Simulation summary

Mo$_{2}$NbS$_{8}$Ta in Pm, #6, uniaxial [010] strain of -3.6%, laterally clamped / r2SCAN+D3(BJ) / mean nearest-neighbour distance: 2.407 Å / distance from tantalum to the closest atom in its first coordination shell: 2.417 Å / first-shell Ta bond distance (max.): 2.458 Å
Li2InPb in Fm-3m, +3% biaxial strain in the (001) plane, other dimensions held / DFT-r2SCAN / mean nearest-neighbour distance: 3.046 Å / distance from lead to the closest atom in its first coordination shell: 3.046 Å / first-shell Pb bond distance (max.): 3.046 Å
Cu$_{2}$GaO$_{4}$Sc in P$\bar{3}$m1, #164, under +3.6% shear between [11$\bar{2}$0] and [0001] / DFT-PBEsol / mean nearest-neighbour distance: 1.884 Å / distance from oxygen to the closest atom in its first coordination shell: 1.821 Å / first-shell O bond distance (max.): 2.036 Å
HT-clinoenstatite magnesium metasilicate, uniaxial [010] strain of +2%, laterally clamped / DFT-PBEsol / mean nearest-neighbour distance: 1.708 Å / distance from magnesium to the closest atom in its first coordination shell: 2.029 Å / first-shell Mg bond distance (max.): 2.344 Å
paraelectric lithium niobate in R$\bar{3}$c, #167, ε$_{biax}$ = +3% in the (0001) plane, all other strains zero / DFT-PBEsol / mean nearest-neighbour distance: 2.017 Å / distance from lithium to the closest atom in its first coordination shell: 2.096 Å / first-shell Li bond distance (max.): 2.096 Å
GaInSSe, sheet, +4.8% in-plane uniaxial strain perpendicular to the shortest lattice vector, other dimensions fixed / DFT-PBE / mean nearest-neighbour distance: 2.542 Å / thickness d from the bottommost to the topmost atom: 4.956 Å / distance from sulfur to the closest atom in its first coordination shell: 2.445 Å / first-shell S bond distance (max.): 2.509 Å
CrN$_{3}$NbZr in Imm2, #44, at the lattice parameters of TaNbCrN$_{3}$ / DFT-PBEsol / mean nearest-neighbour distance: 2.097 Å / avg. NN distance at the Zr site (6 neighbors): 2.187 Å
barium monosilicide in Cmcm, #63, ε$_{biax}$ = +3% in the (001) plane, all other strains zero / DFT-PBEsol / mean nearest-neighbour distance: 2.955 Å / distance from barium to the closest atom in its first coordination shell: 3.427 Å / first-shell Ba bond distance (max.): 4.291 Å
Ga$_{3}$O$_{6}$Sc in Cm, #8 / DFT-PBEsol / mean nearest-neighbour distance: 1.920 Å / b-axis length: 3.049 Å / avg. NN distance at the Sc site (6 neighbors): 2.111 Å
tin arsenide in Fm$\bar{3}$m, #225, at the lattice parameters of SnSb / DFT-PBE / mean nearest-neighbour distance: 3.088 Å / avg. NN distance at the As site (6 neighbors): 3.088 Å
ScTaVZr in Pmm2, #25, ε$_{biax}$ = +2.25% in the (001) plane, all other strains zero / DFT-PBEsol / mean nearest-neighbour distance: 2.889 Å / distance from vanadium to the closest atom in its first coordination shell: 2.879 Å / first-shell V bond distance (max.): 3.435 Å
ordered Ge$_{0.25}$Sn$_{0.75}$O in P4mm, #99, at the lattice parameters of CdSn$_{3}$O$_{4}$ / rVV10 / mean nearest-neighbour distance: 2.251 Å / avg. NN distance at the Ge site (4 neighbors): 2.191 Å